3C-SiC, O(i) center, with 1 × 10²⁰ cm⁻³ of charge-neutral defects by HSE06 (partly with r²SCAN force constants) + T-matrix and Boltzmann transport (remark: the same calculation in r2SCAN missed its lab check; from a small supercell, whose images affect the defect strongly; rough, as an atom is too loosely held to be harmonic) → lattice thermal conductivity at 300 K with a boundary scattering length of 20 nm 32.8 W/(m·K), lattice thermal conductivity at 300 K with a boundary scattering length of 100 nm 77.5 W/(m·K), lattice thermal conductivity at 300 K with a boundary scattering length of 1000 nm 146 W/(m·K)